First-principles data

## Ga2AlAs3 (C2)
r2SCAN meta-GGA results
remark: doubtful
mean electron mass: 0.09 m_e

## CaSn2S5 (Pmmn), 2D sheet, 1 monolayer
r2SCAN+D3(BJ) results
mean electron mass: 0.32 m_e